Calculated properties

We ran GGA-PBEsol on a neutral O vacancy (site 2 of 4) in RbAuS2O8 (P-1) (36-atom cell, from the pure elements) and found that its E_form is 1.52 eV.
When a neutral Al-on-Ga antisite (Al_Ga) (9-fold site) in tetragonal ordered Sc2Ga2.5Al0.5 (P4/m, tetragonal) (30-site supercell, all Δμ = 0 relative to the elemental phases) is calculated with SevenNet-l3i5 (machine-learned potential), the E_form is 0.34 eV.
When a neutral missing W atom (v_W) (site 3 of 4) in monoclinic NbTa2W4 (Cm, monoclinic) (28-site supercell, all Δμ = 0 relative to the elemental phases) is calculated with HSE (remark: doubtful: it includes the strain energy of another functional's geometry), the E_form is 4.47 eV.
We ran r²SCAN on a neutral Si-on-C antisite (Si_C) in tetragonal C4LaN8RbSi (I-4, tetragonal) (30-site supercell, all Δμ = 0 relative to the elemental phases) and found that its E_form is 0.82 eV.
We ran rVV10 on a neutral missing S atom (v_S) (site 2 of 4) in monoclinic S4Se2TaW2 (Cm, monoclinic) (27-site supercell, all Δμ = 0 relative to the elemental phases) and found that its E_form is 3.23 eV.
When a neutral Sb-on-Mg antisite (Sb_Mg) in tetragonal KMg4Sb3 (P4/mmm, tetragonal) (32-site supercell, all Δμ = 0 relative to the elemental phases) is calculated with r²SCAN (remark: doubtful), the E_form is 2.19 eV.
When a neutral Si-on-Ge antisite (Si_Ge) (site 5 of 5) in trigonal ordered Si0.5Ge0.3125Sn0.1875 (P3m1, trigonal) (64-site supercell, all Δμ = 0 relative to the elemental phases) is calculated with PET-OMat-S (machine-learned potential), the E_form is 0.06 eV.
When a neutral missing P atom (v_P) (site 2 of 6) in monoclinic ordered InP0.75As0.125Sb0.125 (Pm, monoclinic) (32-site supercell, all Δμ = 0 relative to the elemental phases) is calculated with GGA-PBEsol, the E_form is 1.84 eV.
When a neutral Zr-on-Pb antisite (Zr_Pb) in hexagonal Pb3SbZr5 (P63/mcm, hexagonal) (36-site supercell, all Δμ = 0 relative to the elemental phases) is calculated with r2SCAN+rVV10, the E_form is 1.93 eV.
We ran GGA-PBEsol on a neutral Sb vacancy (site 2 of 5) in Ga6PSb5 (Pm) (24-atom cell, from the pure elements) and found that its E_form is 2.38 eV.
We ran GGA-PBEsol on a neutral missing Sb atom (v_Sb) (site 1 of 2) in trigonal Al5As4GaSb2 (P3m1, trigonal) (48-site supercell, all Δμ = 0 relative to the elemental phases) (remark: doubtful) and found that its E_form is 2.69 eV.
When a neutral missing Se atom (v_Se) (site 5 of 7) in trigonal ordered Cd0.875Hg0.125Se0.875Te0.125 (P3m1, trigonal) (48-site supercell, all Δμ = 0 relative to the elemental phases) is calculated with PET-OMAD-S (machine-learned potential), the E_form is 2.74 eV.
When a neutral V vacancy (site 1 of 2) in V3Mo5N8 (P2/m) (32-atom cell, from the pure elements) is calculated with GGA-PBEsol, the E_form is 2.14 eV.
We ran HSE on a neutral missing Hg atom (v_Hg) in tetragonal AgGaHg2Se4 (I-42m, tetragonal) (32-site supercell, all Δμ = 0 relative to the elemental phases) (remark: doubtful: it includes the strain energy of another functional's geometry) and found that its E_form is 2.84 eV.
When a neutral missing Ge atom (v_Ge) (next to 2 Co, 2 Ge, 2 Ni and 5 Si) in monoclinic ordered CoNiSi1.5Ge2.5 (Cm, monoclinic) (36-site supercell, all Δμ = 0 relative to the elemental phases) is calculated with GGA-PBEsol, the E_form is 1.64 eV.
We ran MACE-MPA-0 (machine-learned potential) on a neutral missing Bi atom (v_Bi) (site 2 of 3) in monoclinic Bi2Sc3Se (C2/m, monoclinic) (36-site supercell, all Δμ = 0 relative to the elemental phases) and found that its E_form is 2.50 eV.
When a neutral missing Nb atom (v_Nb) in tetragonal BiNbO4 (I41/a, tetragonal) (24-site supercell, all Δμ = 0 relative to the elemental phases) is calculated with SevenNet-l3i5 (machine-learned potential), the E_form is 13.44 eV.
When a neutral Nb vacancy in NbCr4Ga (F-43m) (24-atom cell, from the pure elements) is calculated with GGA-PBEsol, the E_form is 4.90 eV.
We ran r²SCAN on a neutral Ta-on-Ir antisite (Ta_Ir) in cubic Cu4IrTa (F-43m, cubic) (24-site supercell, all Δμ = 0 relative to the elemental phases) and found that its E_form is 1.84 eV.
When a neutral N interstitial in InAl7N8 (Cm) (32-atom cell, from the pure elements) is calculated with HSE (remark: doubtful: it includes the strain energy of another functional's geometry), the E_form is 4.15 eV.
When a neutral Nb-on-Ru antisite (Nb_Ru) in cubic FeNbRu2 (Fm-3m, cubic) (32-site supercell, all Δμ = 0 relative to the elemental phases) is calculated with r²SCAN, the E_form is 1.13 eV.
When a neutral missing Cu atom (v_Cu) in triclinic Al7Cu (P1, triclinic) (supercell size: 32 atoms, chemical potential limit: Cu-rich) is calculated with LDA (remark: doubtful: it includes the strain energy of another functional's geometry), the E_form is 0.87 eV.
We ran HSE on a neutral Bi-on-Ge antisite (Bi_Ge) (site 1 of 2) in monoclinic BiGe2SbSe5 (Cm, monoclinic) (36-site supercell, all Δμ = 0 relative to the elemental phases) (remark: doubtful: it includes the strain energy of another functional's geometry) and found that its E_form is 0.06 eV.
We ran optPBE-vdW on a neutral Pt vacancy (site 2 of 4) in Pt2GeSi (Pmc21) (32-atom cell, from the pure elements) (remark: doubtful: it includes the strain energy of another functional's geometry) and found that its E_form is 0.80 eV.